DFT results

With r2SCAN meta-GGA, we obtain for an O atom (bonded to 2 In and 1 Ga; 3.60 Å from the defect) at an O vacancy holding one H (charge -1; as H on metal; the missing O was bonded to 3 In; nearest metals In at 2.0 Å, In at 2.6 Å, In at 2.9 Å, Zn at 3.1 Å and In at 3.6 Å) in a-InGaZnO<sub>4</sub> at a low density of 4.75 g/cm³ (remark: such values missed their lab check; a learned potential made the glass; metals trap two of the electrons, and in HSE06 such forms are almost never as stable as charge +1) a ¹⁷O quadrupole coupling constant (C_Q) of 4.45 MHz and an EFG asymmetry parameter η of 0.28.